{"compound": "BaSrHfS4", "space_group": "Cmmm", "system": "+0.5% biaxial strain in the (001) plane", "method": "vdW-DF3-opt2", "remark": "doubtful", "electron band mass [m₀]": 0.25}
{"compound": "C8H7BrO2", "space_group": "P-1", "system": "(001) biaxial strain, ε = +1%", "method": "r²SCAN+D3(BJ)", "remark": "doubtful", "electron band mass [m₀]": 6.21}
{"compound": "LiZrRhSi", "space_group": "F-43m", "method": "HSEsol", "remark": "doubtful", "electron band mass [m₀]": 0.81}
{"compound": "As2O3 (arsenious oxide)", "space_group": "R3m", "system": "-3% uniaxial deformation along [1-100]", "method": "SCAN+rVV10", "electron band mass [m₀]": 1.18}
{"compound": "β-magnesium pyrovanadate", "system": "(001) biaxial strain, ε = +3%", "method": "HSE", "remark": "doubtful", "electron band mass [m₀]": 5.38}
{"compound": "ordered Cd0.8Hg0.2Se0.4Te0.6", "space_group": "R3m", "method": "r²SCAN", "electron band mass [m₀]": 0.05}
{"compound": "Bi2PbSe2Te2", "space_group": "P2/m", "system": "-3% uniaxial deformation along [100]", "method": "rev-vdW-DF2", "remark": "doubtful: the gap is so narrow that the bands may be inverted", "electron band mass [m₀]": 0.13}
{"compound": "H3ILiN", "space_group": "P2_1", "method": "r²SCAN+D3(BJ)", "electron band mass [m₀]": 0.39}
{"compound": "C20H10N4O2", "space_group": "P-1", "system": "pressure: 4 GPa", "method": "r²SCAN+rVV10", "electron band mass [m₀]": 1.24}
{"compound": "CS2 (carbon bisulfide)", "space_group": "Pbcn", "system": "pressure: 6 GPa", "method": "DFT-LDA", "electron band mass [m₀]": 0.74}
{"compound": "Na4BaAs2", "space_group": "R-3m", "system": "+3% biaxial strain in the (10-10) plane", "method": "HLE16", "electron band mass [m₀]": 0.18}
{"compound": "tetragonal strontium hafnium oxide", "space_group": "I4/mcm", "system": "-1.5% uniaxial deformation along [110]", "method": "SCAN+rVV10", "electron band mass [m₀]": 0.62}
{"compound": "MoO8Ta2", "space_group": "Cmm2", "method": "r²SCAN", "remark": "doubtful", "electron band mass [m₀]": 2.78}
{"compound": "Ba2HfO9SrZr2", "space_group": "P-3m1", "method": "r²SCAN", "electron band mass [m₀]": 0.51}
{"compound": "C6H8I2N2Ni", "space_group": "P2/c", "method": "SOGGA", "electron band mass [m₀]": 1.86}
{"compound": "MgTe4Y2", "space_group": "R-3m", "method": "rev-vdW-DF2", "electron band mass [m₀]": 0.44}
{"compound": "Ga2Se2Te", "space_group": "I41md", "system": "-1% biaxial strain in the (100) plane", "method": "HSE", "remark": "doubtful", "electron band mass [m₀]": 0.39}
{"compound": "C7H11NO5", "space_group": "P-1", "system": "-2% uniaxial deformation along [010]", "method": "r²SCAN", "remark": "doubtful", "electron band mass [m₀]": 7.41}
{"compound": "Cr2GaNaO8", "space_group": "C2/m", "method": "GGA-PBEsol", "electron band mass [m₀]": 2.32}
{"compound": "S3Sc3Se3Y", "space_group": "R3", "method": "GGA-PBEsol", "electron band mass [m₀]": 1.10}
{"compound": "CsCuSe", "space_group": "P6_3/mmc", "method": "TASK", "electron band mass [m₀]": 0.17}
{"compound": "Rb5CuO2Te", "space_group": "P4/mmm", "method": "r²SCAN", "electron band mass [m₀]": 0.61}
{"compound": "ordered Sr0.5Ca0.5Sn0.5Ge0.5Se2", "space_group": "P1", "method": "r²SCAN", "electron band mass [m₀]": 0.37}
{"compound": "ordered BaHf0.5Zr0.5F6", "space_group": "C222", "system": "(100) biaxial strain, ε = +0.5%", "method": "r²SCAN", "remark": "doubtful: two programs disagree under PBEsol", "electron band mass [m₀]": 8.40}
{"compound": "C8H6N2O2S4", "space_group": "P-1", "system": "pressure: 1 GPa", "method": "optB86b-vdW", "electron band mass [m₀]": 0.89}
{"compound": "NiO4Sr3", "space_group": "Pm-3m", "method": "TASK", "remark": "not the ground state; doubtful", "electron band mass [m₀]": 1.44}
{"compound": "Cs2PdTe2", "space_group": "Immm", "method": "r²SCAN", "electron band mass [m₀]": 0.65}
{"compound": "FInSe", "space_group": "C2/m", "method": "rev-vdW-DF2", "electron band mass [m₀]": 0.22}
{"compound": "C4S6", "space_group": "P2_1/c", "system": "pressure: 6 GPa", "method": "r²SCAN+D3(BJ)", "electron band mass [m₀]": 0.89}
{"compound": "C10Mn2O10", "space_group": "C2/c", "system": "cell parameters taken from C10O10Tc2", "method": "rVV10", "remark": "doubtful", "electron band mass [m₀]": 4.06}
{"compound": "Bi4O12ScY3", "space_group": "Pm", "method": "rev-vdW-DF2", "electron band mass [m₀]": 0.96}
{"compound": "C2H6O2S", "space_group": "Cmcm", "method": "MGGAC", "electron band mass [m₀]": 0.67}